First-principles data

[r2SCAN meta-GGA] VInMg2O6 (Cc), +2% biaxial strain in the (001) plane: atomic volume = 12.1 Å³/atom
[Stillinger-Weber (force field)] ordered ZnSe0.5Te0.5 (P3m1): atomic volume = 25.6 Å³/atom